DFT results

## monoclinic HfO<sub>2</sub> in P2<sub>1</sub>/c, no. 14, S<sub>O</sub> defect, on the O site with 3 Hf neighbours at a mean 2.08 Å, net spin 0 μB at charge +6 and 1 μB at charge +5, in a metastable form at charge +5
DD-r2SCAN results
remark: it has rearranged away from the named sites; the same atoms are lower as another defect; one charge is never the lowest (negative U); an unsure charge correction; such values missed their lab check
structural relaxation energy of the q = +6 state from the atomic positions of the q = +5 state: 2.85 eV
Huang–Rhys factor in charge state +6, starting from the geometry of charge state +5: 45
effective phonon energy ħΩ in charge state +6, along the +6/+5 configuration coordinate: 61 meV
structural relaxation energy of the q = +5 state from the atomic positions of the q = +6 state: 1.67 eV
Huang–Rhys factor in charge state +5, starting from the geometry of charge state +6: 49
effective phonon energy ħΩ in charge state +5, along the +6/+5 configuration coordinate: 31 meV

## beta-Si<sub>3</sub>N<sub>4</sub> in P6<sub>3</sub>/m, no. 176, Sb<sub>Si</sub> defect, net spin 1 μB at charge 0 and 0 μB at charge -1, in a metastable form at charge 0
HSE06 hybrid DFT results
remark: it has rearranged away from the named sites; one charge is never the lowest (negative U); such values missed their lab check
structural relaxation energy of the q = 0 state from the atomic positions of the q = -1 state: 0.88 eV
Huang–Rhys factor in charge state 0, starting from the geometry of charge state -1: 12
effective phonon energy ħΩ in charge state 0, along the 0/-1 configuration coordinate: 66 meV
structural relaxation energy of the q = -1 state from the atomic positions of the q = 0 state: 0.96 eV
Huang–Rhys factor in charge state -1, starting from the geometry of charge state 0: 12
effective phonon energy ħΩ in charge state -1, along the 0/-1 configuration coordinate: 74 meV

## diamond cubic Si in Fd-3m, no. 227, (Bi<sub>Si</sub> + V<sub>Si</sub>) complex, net spin 1 μB at charge 0 and 2 μB at charge -1
HISS results
remark: the spin is unsure; may be a broken-symmetry spin state; such values missed their lab check
structural relaxation energy of the q = 0 state from the atomic positions of the q = -1 state: 0.14 eV
Huang–Rhys factor in charge state 0, starting from the geometry of charge state -1: 7.7
effective phonon energy ħΩ in charge state 0, along the 0/-1 configuration coordinate: 18 meV
structural relaxation energy of the q = -1 state from the atomic positions of the q = 0 state: 0.12 eV
Huang–Rhys factor in charge state -1, starting from the geometry of charge state 0: 7.0
effective phonon energy ħΩ in charge state -1, along the 0/-1 configuration coordinate: 17 meV

## α-Ge, Hg<sub>Ge</sub> defect, net spin 1 μB at charge -1 and 0 μB at charge -2
r2SCAN meta-GGA results
remark: depends on the cell's size; such values missed their lab check
structural relaxation energy of the q = -1 state from the atomic positions of the q = -2 state: 0.02 eV
Huang–Rhys factor in charge state -1, starting from the geometry of charge state -2: 1.7
effective phonon energy ħΩ in charge state -1, along the -1/-2 configuration coordinate: 14 meV
structural relaxation energy of the q = -2 state from the atomic positions of the q = -1 state: 0.03 eV
Huang–Rhys factor in charge state -2, starting from the geometry of charge state -1: 2.1
effective phonon energy ħΩ in charge state -2, along the -1/-2 configuration coordinate: 15 meV

## alpha-quartz SiO<sub>2</sub>, Cr<sub>Si</sub> defect, net spin 1 μB at charge +1 and 2 μB at charge 0
DD-r2SCAN results
remark: such values missed their lab check
structural relaxation energy of the q = +1 state from the atomic positions of the q = 0 state: 1.24 eV
Huang–Rhys factor in charge state +1, starting from the geometry of charge state 0: 19
effective phonon energy ħΩ in charge state +1, along the +1/0 configuration coordinate: 57 meV
structural relaxation energy of the q = 0 state from the atomic positions of the q = +1 state: 1.31 eV
Huang–Rhys factor in charge state 0, starting from the geometry of charge state +1: 20
effective phonon energy ħΩ in charge state 0, along the +1/0 configuration coordinate: 57 meV

## wurtzite GaN, Rh<sub>i</sub> defect, net spin 1 μB at charge +2 and 2 μB at charge +1
HSE06 hybrid DFT results
remark: such values missed their lab check
structural relaxation energy of the q = +2 state from the atomic positions of the q = +1 state: 0.83 eV
Huang–Rhys factor in charge state +2, starting from the geometry of charge state +1: 24
effective phonon energy ħΩ in charge state +2, along the +2/+1 configuration coordinate: 30 meV
structural relaxation energy of the q = +1 state from the atomic positions of the q = +2 state: 0.86 eV
Huang–Rhys factor in charge state +1, starting from the geometry of charge state +2: 26
effective phonon energy ħΩ in charge state +1, along the +2/+1 configuration coordinate: 29 meV

## sapphire (Al<sub>2</sub>O<sub>3</sub>), Os<sub>Al</sub> defect, net spin 1 μB at charge -2 and 0 μB at charge -3
HSE06 hybrid DFT results
remark: one charge is never the lowest (negative U); such values missed their lab check
structural relaxation energy of the q = -2 state from the atomic positions of the q = -3 state: 2.72 eV

## zinc-blende SiGe, Mn<sub>i</sub> defect, an ordered alloy, net spin 5 μB at charge +2 and 4 μB at charge +1
HISS results
remark: such values missed their lab check
structural relaxation energy of the q = +2 state from the atomic positions of the q = +1 state: 0.11 eV
Huang–Rhys factor in charge state +2, starting from the geometry of charge state +1: 5.1
effective phonon energy ħΩ in charge state +2, along the +2/+1 configuration coordinate: 22 meV
structural relaxation energy of the q = +1 state from the atomic positions of the q = +2 state: 0.10 eV
Huang–Rhys factor in charge state +1, starting from the geometry of charge state +2: 4.3
effective phonon energy ħΩ in charge state +1, along the +2/+1 configuration coordinate: 22 meV